DFT results

## interstitial O near the SiO₂/Si₀.₇₅Ge₀.₂₅(001) interface, with Si₀.₇₅Ge₀.₂₅ strained to match Si, 7.0 Å into the Si0.75Ge0.25 from interface 2, bonded to 2 Si at charge 0
TASK results
remark: one site in one model; shallow levels aren't counted
stable charge from the valence band maximum to the conduction band minimum of Si₀.₇₅Ge₀.₂₅: 0.00 e